Calculated properties

Compound	Space group	Theory	Formation energy from the elements [eV atom⁻¹]
Cd4ZnS5	R3m	PBEsol	-0.66